Si<sub>3</sub>H<sub>8</sub>_ad on the mixed Co–Si termination of CoSi(100) already covered by Si adatoms at an areal density of 13.7 nm⁻², cell cross-section 1.17 nm^2 by rev-vdW-DF2 → longest Si-H bond length within the adsorbate 1.50 Å, Si-Si bond length within the adsorbate 2.35 Å